First-principles data

Formula, Space group, Method, ΔHf [eV per atom]
In8AsPSb6, "Imm2, #44", WC, -0.08